## Fr3MnO4 (Imm2), S substituting for O (6-fold site), 1 in 16
r²SCAN results
average distance from the dopant atom to the nearest neighboring atom: 2.171 Å
relative change in volume per atom: 4.708 %

## orthorhombic Ca₅PdGa₂ (Fmmm, no. 69), cadmium incorporated on the gallium sublattice (Cd_Ga), sublattice concentration 1/8
GGA-PBEsol results
average distance from the dopant atom to the nearest neighboring atom: 2.649 Å
relative change in volume per atom: 0.924 %

## tavorite FeSO₄F (C2/c, no. 15), chlorine incorporated on the oxygen sublattice (Cl_O) (site 1 of 2), sublattice concentration 1/16
r²SCAN results
remark: not the ground state
average distance from the dopant atom to the nearest neighboring atom: 2.031 Å
relative change in volume per atom: 8.845 %

## orthorhombic AgNCO (Cmcm, no. 63), chlorine incorporated on the oxygen sublattice (Cl_O), 25% Cl substitution
rVV10 results
average distance from the dopant atom to the nearest neighboring atom: 2.680 Å
relative change in volume per atom: 17.42 %

## CuH3NCl (I213), S substituting for Cl, 1 in 8
r²SCAN results
average distance from the dopant atom to the nearest neighboring atom: 2.141 Å
relative change in volume per atom: 1.066 %

## tetragonal Fr₂VOF₅ (I4mm, no. 107), nitrogen incorporated on the oxygen sublattice (N_O), sublattice concentration 1/4
r²SCAN results
remark: doubtful: the run may have ended in a false, metastable or unconverged electronic or spin state
average distance from the dopant atom to the nearest neighboring atom: 1.731 Å

## tetragonal NaSe₂ (I-42d, no. 122), bismuth incorporated on the selenium sublattice (Bi_Se) (4-fold site), sublattice concentration 1/32
r²SCAN results
average distance from the dopant atom to the nearest neighboring atom: 2.600 Å
relative change in volume per atom: 1.874 %

## 3R-CuCNS, indium incorporated on the copper sublattice (In_Cu), sublattice concentration 1/8
HSE results
average distance from the dopant atom to the nearest neighboring atom: 2.479 Å
relative change in volume per atom: 5.295 %

## beta-Mg₂V₂O₇, arsenic incorporated on the oxygen sublattice (As_O) (site 2 of 7), 3.57% As substitution
r²SCAN results
average distance from the dopant atom to the nearest neighboring atom: 1.780 Å
relative change in volume per atom: 1.615 %

## monoclinic Bi₃GaO₆ (P2₁/c, no. 14), nitrogen incorporated on the oxygen sublattice (N_O) (site 2 of 3), sublattice concentration 1/24
GGA-PBEsol results
remark: doubtful: a label or description may not fit the structure that was computed
average distance from the dopant atom to the nearest neighboring atom: 2.244 Å

## orthorhombic Rb₇Au₅O₂ (Immm, no. 71), nitrogen incorporated on the oxygen sublattice (N_O), sublattice concentration 1/4
GGA-PBEsol results
average distance from the dopant atom to the nearest neighboring atom: 1.915 Å